Computed values

amorphous indium gallium oxide with an atomic In:Ga ratio of 3:1, O atom (bonded to 3 In; 3.04 Å from the defect) at an O vacancy (charge 0; the missing O was bonded to 3 In; nearest metals In at 1.6 Å, In at 2.2 Å, In at 2.6 Å, In at 2.8 Å and Ga at 3.0 Å) by HSE06 on r²SCAN geometries (remark: such values missed their lab check; a learned potential made the glass) -> quadrupole coupling C_Q of ¹⁷O 4.90 MHz
amorphous indium zinc oxide with an atomic In:Zn ratio of 1:2, O atom (bonded to 2 In and 2 Zn; 2.78 Å from the defect) at an O vacancy with two H 4.3 Å away (charge 0; as two H on metals; the missing O was bonded to 4 In; the metals nearest to the vacant site are In at 2.2 Å, In at 2.7 Å, In at 2.7 Å, In at 2.9 Å and Zn at 3.0 Å) by LAK on r²SCAN geometries (remark: such values missed their lab check; a learned potential made the glass; includes a lasting rearrangement of the glass) -> quadrupole coupling C_Q of ¹⁷O 1.60 MHz
amorphous indium gallium oxide with an atomic In:Ga ratio of 2:1, O atom (bonded to 3 In; 2.62 Å from the defect) at an O vacancy with one H 4.3 Å away (charge -1; as H on metal; the missing O was bonded to 2 In and 1 Ga; the metals nearest to the vacant site are In at 1.8 Å, In at 2.0 Å, In at 2.2 Å, In at 2.3 Å and In at 3.8 Å) by LAK on r²SCAN geometries (remark: such values missed their lab check; a learned potential made the glass; it may ionize in a larger cell; metals trap two of the electrons, and in HSE06 such forms are almost never as stable as charge +1) -> quadrupole coupling C_Q of ¹⁷O 4.17 MHz
non-crystalline In–Ga–Zn oxide with [In]:[Ga]:[Zn] = 2:3:1, O atom (bonded to 1 In and 2 Zn at 1.86 to 2.06 Å), defect-free, melt-quenched sample 3 by HSE06 on r²SCAN geometries (remark: such values missed their lab check; a learned potential made the glass) -> quadrupole coupling C_Q of ¹⁷O 4.85 MHz
amorphous gallium zinc oxide with an atomic Ga:Zn ratio of 2:1, O atom (bonded to 3 Ga; 3.95 Å from the defect) at interstitial H (charge +1; as a hydroxyl; nearest metals Ga at 2.2 Å, Ga at 2.4 Å, Ga at 2.6 Å, Ga at 3.1 Å and Zn at 3.3 Å) by HSE06 on r²SCAN geometries (remark: such values missed their lab check; a learned potential made the glass) -> quadrupole coupling C_Q of ¹⁷O 5.59 MHz
amorphous indium zinc oxide with an atomic In:Zn ratio of 5:1, O atom (bonded to 3 In and 1 Zn; 3.18 Å from the defect) at interstitial H (charge +1; as a hydroxyl; nearest metals In at 2.6 Å, In at 2.6 Å, In at 2.6 Å, In at 2.8 Å and Zn at 2.8 Å) by HSE06 on r²SCAN geometries (remark: such values missed their lab check; a learned potential made the glass; includes a lasting rearrangement of the glass) -> quadrupole coupling C_Q of ¹⁷O -2.39 MHz
low-density a-InGaZnO4 (ρ = 4.75 g/cm³), O atom (bonded to 2 In and 1 Ga; 2.82 Å from the defect) at an O vacancy holding one H (charge -1; as H on metal; the missing O was bonded to 3 In; nearest metals In at 1.7 Å, In at 1.7 Å, In at 2.2 Å, Zn at 3.1 Å and Zn at 3.3 Å) by r2SCAN (remark: such values missed their lab check; a learned potential made the glass; it may ionize in a larger cell; metals trap two of the electrons, and in HSE06 such forms are almost never as stable as charge +1) -> quadrupole coupling C_Q of ¹⁷O 2.72 MHz, field-gradient asymmetry η 0.62
non-crystalline In–Ga–Zn oxide with [In]:[Ga]:[Zn] = 2:1:2, O atom (bonded to 3 In; 3.69 Å from the defect) at interstitial H (charge +1; as a hydroxyl; nearest metals In at 2.6 Å, Zn at 2.7 Å, In at 2.7 Å, Ga at 2.7 Å and In at 3.0 Å) by r2SCAN (remark: such values missed their lab check; a learned potential made the glass) -> quadrupole coupling C_Q of ¹⁷O 4.38 MHz, field-gradient asymmetry η 0.34
amorphous gallium zinc oxide with an atomic Ga:Zn ratio of 1:5, O atom (bonded to 5 Zn at 1.98 to 2.20 Å), defect-free, melt-quenched sample 7 by HSE06 on r²SCAN geometries (remark: such values missed their lab check; a learned potential made the glass) -> quadrupole coupling C_Q of ¹⁷O 2.31 MHz
amorphous In-Ga oxide (In:Ga = 1:2), O atom (bonded to 1 In and 2 Ga; 2.97 Å from the defect) at interstitial H (charge -1; as a hydroxyl; nearest metals Ga at 2.4 Å, Ga at 2.5 Å, Ga at 2.8 Å, In at 2.9 Å and In at 3.2 Å) by HSE06 on r²SCAN geometries (remark: such values missed their lab check; a learned potential made the glass; metals trap two of the electrons, and in HSE06 such forms are almost never as stable as charge +1; includes a lasting rearrangement of the glass) -> quadrupole coupling C_Q of ¹⁷O 4.80 MHz
amorphous Ga2O3, O atom (bonded to 3 Ga at 1.83 to 1.92 Å) (the higher in coupling of 2 such), defect-free, quenched sample 5 by r2SCAN (remark: such values missed their lab check; a learned potential made the glass) -> quadrupole coupling C_Q of ¹⁷O 6.21 MHz, field-gradient asymmetry η 0.25
amorphous In-Ga-Zn oxide (In:Ga:Zn = 1:4:1), O atom (bonded to 3 Ga and 1 Zn; 3.03 Å from the defect) at interstitial H (charge -1; as H on metal; nearest metals In at 1.8 Å, In at 3.0 Å, Ga at 3.1 Å, Ga at 3.2 Å and Ga at 3.2 Å) by LAK on r²SCAN geometries (remark: such values missed their lab check; a learned potential made the glass; usually not the lowest form at this charge; includes a lasting rearrangement of the glass) -> quadrupole coupling C_Q of ¹⁷O -1.86 MHz
amorphous Ga-Zn oxide (Ga:Zn = 1:1), O atom (bonded to 2 Ga and 1 Zn; 2.41 Å from the defect) at interstitial H (charge -1; as a hydroxyl; nearest metals Zn at 2.4 Å, Zn at 2.5 Å, Ga at 2.6 Å, Ga at 2.8 Å and Zn at 3.0 Å) by HSE06 on r²SCAN geometries (remark: such values missed their lab check; a learned potential made the glass; metals trap two of the electrons; includes a lasting rearrangement of the glass) -> quadrupole coupling C_Q of ¹⁷O 5.15 MHz
non-crystalline In2O3, O atom (bonded to 4 In; 3.35 Å from the defect) at interstitial H (charge -1; as a hydroxyl; nearest metals In at 2.5 Å, In at 2.6 Å, In at 2.8 Å, In at 2.8 Å and In at 3.0 Å) by LAK on r²SCAN geometries (remark: such values missed their lab check; a learned potential made the glass; it may ionize in a larger cell; metals trap two of the electrons, and in HSE06 such forms are almost never as stable as charge +1; includes a lasting rearrangement of the glass) -> quadrupole coupling C_Q of ¹⁷O -2.62 MHz
non-crystalline In–Ga–Zn oxide with [In]:[Ga]:[Zn] = 3:2:1, O atom (bonded to 2 In, 1 Ga and 1 Zn; to 1 In, 1 Ga and 1 Zn without the defect; 3.34 Å from the defect) at an O vacancy (charge +2; the missing O was bonded to 1 In and 2 Ga; nearest metals Ga at 1.7 Å, In at 2.3 Å, Ga at 2.9 Å, Ga at 3.0 Å and In at 3.5 Å) by r2SCAN (remark: such values missed their lab check; a learned potential made the glass) -> quadrupole coupling C_Q of ¹⁷O 2.62 MHz, field-gradient asymmetry η 0.57
amorphous In-Ga-Zn oxide (In:Ga:Zn = 5:1:6), O atom (bonded to 3 In and 1 Zn at 2.06 to 2.36 Å), defect-free, quenched sample 6 by HSE06 on r²SCAN geometries (remark: such values missed their lab check; a learned potential made the glass) -> quadrupole coupling C_Q of ¹⁷O 4.08 MHz
amorphous indium zinc oxide with an atomic In:Zn ratio of 1:5, O atom (bonded to 2 In and 2 Zn; 2.96 Å from the defect) at interstitial H (charge +1; as a hydroxyl; nearest metals Zn at 2.2 Å, Zn at 2.3 Å, Zn at 2.4 Å, Zn at 2.5 Å and Zn at 2.6 Å) by LAK on r²SCAN geometries (remark: such values missed their lab check; a learned potential made the glass) -> quadrupole coupling C_Q of ¹⁷O 2.10 MHz
amorphous indium zinc oxide with an atomic In:Zn ratio of 1:1, O atom (bonded to 2 In and 2 Zn; 2.74 Å from the defect) at an O vacancy with one H 2.2 Å away (charge -1; as H on metal; the missing O was bonded to 2 In and 1 Zn; the metals nearest to the vacant site are In at 1.6 Å, In at 1.8 Å, Zn at 2.3 Å, In at 3.2 Å and In at 3.3 Å) by HSE06 on r²SCAN geometries (remark: such values missed their lab check; a learned potential made the glass; the structure isn't a minimum in HSE06; it may ionize in a larger cell; metals trap two of the electrons, and in HSE06 such forms are almost never as stable as charge +1) -> quadrupole coupling C_Q of ¹⁷O 1.56 MHz
non-crystalline In–Ga–Zn oxide with [In]:[Ga]:[Zn] = 3:1:1, O atom (bonded to 3 In and 1 Ga; 2.65 Å from the defect) at an O vacancy with one H 2.2 Å away (charge -1; as H on metal; the missing O was bonded to 4 In; the metals nearest to the vacant site are In at 1.8 Å, In at 2.0 Å, In at 2.4 Å, In at 2.6 Å and In at 3.7 Å) by LAK on r²SCAN geometries (remark: such values missed their lab check; a learned potential made the glass; it may ionize in a larger cell; metals trap two of the electrons, and in HSE06 such forms are almost never as stable as charge +1; the sign means little, as η is near 1) -> quadrupole coupling C_Q of ¹⁷O 2.36 MHz
amorphous In-Zn oxide (In:Zn = 1:3), O atom (bonded to 1 In and 3 Zn; 3.67 Å from the defect) at interstitial H (charge -1; as H on metal; nearest metals In at 1.8 Å, Zn at 2.5 Å, Zn at 2.6 Å, Zn at 2.7 Å and Zn at 3.2 Å) by LAK on r²SCAN geometries (remark: such values missed their lab check; a learned potential made the glass; usually not the lowest form at this charge; the sign means little, as η is near 1) -> quadrupole coupling C_Q of ¹⁷O -1.39 MHz
amorphous Ga-Zn oxide (Ga:Zn = 5:1), O atom (bonded to 3 Ga; 2.72 Å from the defect) at interstitial H (charge -1; as a hydroxyl; nearest metals Ga at 2.4 Å, Ga at 2.5 Å, Ga at 2.5 Å, Ga at 2.7 Å and Ga at 2.9 Å) by LAK on r²SCAN geometries (remark: such values missed their lab check; a learned potential made the glass; metals trap two of the electrons; includes a lasting rearrangement of the glass) -> quadrupole coupling C_Q of ¹⁷O 5.24 MHz
non-crystalline In–Ga–Zn oxide with [In]:[Ga]:[Zn] = 2:1:1, O atom (bonded to 1 In and 3 Ga; 3.03 Å from the defect) at an O vacancy with one H 2.1 Å away (charge -1; as H on metal; the missing O was bonded to 2 Ga and 1 Zn; the metals nearest to the vacant site are Ga at 1.6 Å, Zn at 1.9 Å, Ga at 1.9 Å, Ga at 2.7 Å and Zn at 3.4 Å) by HSE06 on r²SCAN geometries (remark: such values missed their lab check; a learned potential made the glass; it may ionize in a larger cell; metals trap two of the electrons, and in HSE06 such forms are almost never as stable as charge +1) -> quadrupole coupling C_Q of ¹⁷O -1.89 MHz
amorphous indium gallium oxide with an atomic In:Ga ratio of 1:5, O atom (bonded to 1 In and 3 Ga at 1.83 to 2.62 Å), defect-free, melt-quenched sample 5 by HSE06 on r²SCAN geometries (remark: such values missed their lab check; a learned potential made the glass) -> quadrupole coupling C_Q of ¹⁷O 4.13 MHz
amorphous indium zinc oxide with an atomic In:Zn ratio of 2:1, O atom (bonded to 2 In and 2 Zn at 1.87 to 2.26 Å), defect-free, melt-quenched sample 6 by HSE06 on r²SCAN geometries (remark: such values missed their lab check; a learned potential made the glass) -> quadrupole coupling C_Q of ¹⁷O -2.43 MHz
non-crystalline In–Ga–Zn oxide with [In]:[Ga]:[Zn] = 1:3:2, O atom (bonded to 1 In, 1 Ga and 1 Zn; 2.85 Å from the defect) at interstitial H (charge -1; as H on metal; nearest metals In at 1.8 Å, In at 2.3 Å, Ga at 2.4 Å, Ga at 2.7 Å and Ga at 3.1 Å) by HSE06 on r²SCAN geometries (remark: such values missed their lab check; a learned potential made the glass; usually not the lowest form at this charge; includes a lasting rearrangement of the glass) -> quadrupole coupling C_Q of ¹⁷O 4.22 MHz
non-crystalline In–Ga–Zn oxide with [In]:[Ga]:[Zn] = 4:1:1, O atom (bonded to 4 In; 3.17 Å from the defect) at interstitial H (charge +1; as a hydroxyl; nearest metals In at 2.6 Å, In at 2.7 Å, In at 2.7 Å, In at 3.0 Å and In at 3.1 Å) by LAK on r²SCAN geometries (remark: such values missed their lab check; a learned potential made the glass) -> quadrupole coupling C_Q of ¹⁷O 3.04 MHz
amorphous In-Ga-Zn oxide (In:Ga:Zn = 10:1:1), O atom (bonded to 4 In; 3.97 Å from the defect) at interstitial H (charge -1; as H on metal; nearest metals In at 1.8 Å, Zn at 2.2 Å, In at 2.8 Å, In at 3.2 Å and In at 3.2 Å) by LAK on r²SCAN geometries (remark: such values missed their lab check; a learned potential made the glass; usually not the lowest form at this charge; includes a lasting rearrangement of the glass) -> quadrupole coupling C_Q of ¹⁷O -2.07 MHz
non-crystalline In–Ga–Zn oxide with [In]:[Ga]:[Zn] = 1:2:1, O atom (bonded to 2 In and 1 Ga; 3.90 Å from the defect) at an O vacancy with one H 3.9 Å away (charge -1; as H on metal; the missing O was bonded to 2 Ga and 1 Zn; the metals nearest to the vacant site are Ga at 1.3 Å, Ga at 2.1 Å, In at 2.1 Å, Ga at 3.3 Å and Ga at 3.4 Å) by r2SCAN (remark: such values missed their lab check; a learned potential made the glass; metals trap two of the electrons, and in HSE06 such forms are almost never as stable as charge +1) -> quadrupole coupling C_Q of ¹⁷O 5.41 MHz, field-gradient asymmetry η 0.52
amorphous gallium zinc oxide with an atomic Ga:Zn ratio of 1:2, O atom (bonded to 1 Ga and 3 Zn; 2.86 Å from the defect) at an O vacancy with one H 3.9 Å away (charge -1; as H on metal; the missing O was bonded to 1 Ga and 3 Zn; the metals nearest to the vacant site are Zn at 1.5 Å, Zn at 1.6 Å, Zn at 1.8 Å, Zn at 2.0 Å and Zn at 3.3 Å) by r2SCAN (remark: such values missed their lab check; a learned potential made the glass; metals trap two of the electrons, and in HSE06 such forms are almost never as stable as charge +1) -> quadrupole coupling C_Q of ¹⁷O 3.99 MHz, field-gradient asymmetry η 0.73
amorphous indium gallium oxide with an atomic In:Ga ratio of 1:1, O atom (bonded to 1 In and 3 Ga; 3.52 Å from the defect) at interstitial H (charge -1; as a hydroxyl; nearest metals Ga at 2.4 Å, In at 2.7 Å, In at 2.8 Å, Ga at 3.0 Å and Ga at 3.1 Å) by LAK on r²SCAN geometries (remark: such values missed their lab check; a learned potential made the glass; it may ionize in a larger cell; metals trap two of the electrons, and in HSE06 such forms are almost never as stable as charge +1; the sign means little, as η is near 1) -> quadrupole coupling C_Q of ¹⁷O -3.47 MHz
non-crystalline In–Ga–Zn oxide with [In]:[Ga]:[Zn] = 4:2:3, O atom (bonded to 1 In, 1 Ga and 1 Zn; 3.28 Å from the defect) at an O vacancy holding one H (charge -1; as H on metal; the missing O was bonded to 1 In, 1 Ga and 2 Zn; nearest metals Ga at 1.7 Å, Zn at 1.9 Å, Zn at 1.9 Å, In at 2.6 Å and Ga at 3.2 Å) by r2SCAN (remark: such values missed their lab check; a learned potential made the glass; metals trap two of the electrons, and in HSE06 such forms are almost never as stable as charge +1) -> quadrupole coupling C_Q of ¹⁷O 6.06 MHz, field-gradient asymmetry η 0.21